DFT results

Within HSE, a (010) film of HCdOF (about 11 Å thick (on the ordered crystal's own axes)) is found to have a computed band-gap energy of 3.85 eV.
Within GGA-PBEsol, wolframite InTaO₄(001) (5.2 Å film) is found to have a computed band-gap energy of 2.80 eV.